First-principles data

| crystal | symmetry | system | theory | remark | formation energy [eV] |
|---|---|---|---|---|---|
| GeSb₂SeTe₃ | - | neutral antisite tellurium on the selenium sublattice in a sheet, 28-atom cell, from the pure elements | MACE-MPA-0 (machine-learned potential) | - | 0.19 |
| In₂GaAl₂P₅ | Cm | neutral interstitial aluminum, 30-atom cell, from the pure elements | LDA | doubtful: it includes the strain energy of another functional's geometry | 2.40 |
| NbWTi2O8 | Cm | neutral W-on-Ti antisite (site 1 of 2), 36-atom cell, from the pure elements | r2SCAN | doubtful | 4.58 |
| Sr₂HfSnO₆ | C2/m | neutral strontium vacancy, 30-atom cell, from the pure elements | LDA | - | 9.74 |
| FePtNi₆ | P4/mmm | neutral nickel vacancy (next to 8 Ni and 4 Pt), 32-atom cell, from the pure elements | PBEsol | - | 1.45 |
| Fe3Co2Ni | Cmmm | neutral Fe-on-Co antisite, 24-atom cell, from the pure elements | r2SCAN | doubtful: it includes the strain energy of another functional's geometry | 0.21 |
| ordered Sn₀.₂Si₀.₈C | P3m1 | neutral silicon vacancy (site 2 of 4), 30-atom cell, from the pure elements | PBEsol | - | 7.53 |
| Sr₄PtAu₃As₄ | P6₃/mmc | neutral interstitial strontium, 24-atom cell, from the pure elements | LDA | doubtful: it includes the strain energy of another functional's geometry | 1.39 |